Computed values

Zn2SO(110) (space group P4/mmm, #123), 4.7 Å thick by revPBE => surface energy -0.03 J/m2